According to HSE06 on r2SCAN geometries, a Ga atom (bonded to 5 O at 1.88 to 2.06 Å) in amorphous indium gallium oxide with an atomic In:Ga ratio of 1:2 (defect-free quenched configuration #7) (remark: such values missed their lab check; a learned potential made the glass) has a C_Q(⁷¹Ga) of 16.0 MHz.